cubic perovskite KCaH3 by r²SCAN => net magnetic moment μ 0.00 μB per atom
trigonal KLa2Ta3O11 (space group P321) by r²SCAN => net magnetic moment μ 0.00 μB per atom
hexagonal Mg2Si (space group P6_3/mmc) by r²SCAN => net magnetic moment μ 0.00 μB per atom
hexagonal KNbO2 (space group P6_3/mmc) by r²SCAN => net magnetic moment μ 0.00 μB per atom
InO (space group Fm-3m) by r²SCAN => net magnetic moment μ 0.00 μB per atom
orthorhombic LuInGa2O6 (space group Pna2_1) by r²SCAN => net magnetic moment μ 0.00 μB per atom
cubic NiGa (space group P2_13) by r²SCAN => net magnetic moment μ 0.00 μB per atom
GaGeSbTe4 (space group I-4) by r2SCAN+rVV10 => net magnetic moment μ 0.00 μB per atom
tetragonal Ta9O21(PO4) (space group I-4) by r²SCAN => net magnetic moment μ 0.00 μB per atom
orthorhombic Ba7In2SbN2 (space group Cmmm) by r2SCAN+rVV10 => net magnetic moment μ 0.08 μB per atom
rhombohedral RuZnH2 (space group R-3m) by r²SCAN => net magnetic moment μ 0.00 μB per atom
trigonal Hf2SbN2 (space group P-3m1) by r²SCAN => net magnetic moment μ 0.00 μB per atom